Computed values

We ran DFT-r2SCAN on WCsO3 (space group Pm-3m, No. 221) and found that its absolute reflectance anisotropy between polarizations at 633 nm is 0 points, its mean interband contribution to Im ε between 800 and 2500 nm is 0.4, its mean absorption cross section per unit volume of a small sphere in water at wavelengths from 700 to 1350 nm is 46.6 μm² per μm³ and its mean absorption cross section per unit volume of a small sphere in water at wavelengths from 400 to 700 nm is 7.4 μm² per μm³. When GaZn2Ni3 (space group P-3m1, No. 164) is calculated with DFT-r2SCAN, the density is 8.92 g/cm³, the E_hull (compound itself excluded from the hull) is 5 meV per atom, the crystal binding energy relative to isolated atoms is 3.60 eV per atom and the density of states at the Fermi level is 0.55 per eV per atom. When PtPbS (space group P213, No. 198) (temperature: 300) is calculated with Boltzmann equation in r2SCAN, the average lattice thermal conductivity at room temperature (r2SCAN) is 8.12 W/m-K, the minimum principal component of κ_ph(300 K) from the BTE at the r²SCAN level is 8.12 W/m-K, the anisotropy factor κ_lat(max)/κ_lat(min) at room temperature from the BTE with the r2SCAN meta-GGA is 1.00, the mean relative phonon linewidth at room temperature (r2SCAN) is 0.4 % and the r2SCAN BTE coherent share of κ_lat at room temperature is 0.80 %. We ran r2SCAN+rVV10 on InSbSi2Te6 (space group R3, No. 146) and found that its density is 5.54 g/cm³, its E_hull (compound itself excluded from the hull) is -2 meV per atom and its crystal binding energy relative to isolated atoms is 3.23 eV per atom.